Simulation summary

MgCuAs [P6₃mc, hexagonal]
functional: DFT-r2SCAN
energy above hull: 45 meV/atom
cohesive energy: 3.23 eV/atom
density: 5.52 g/cm³

KAuS [Cmcm]
functional: r²SCAN+rVV10
energy above hull: 0.0 meV/atom
cohesive energy: 3.45 eV/atom
density: 5.65 g/cm³
formation energy with spin-orbit coupling: -0.831 eV/atom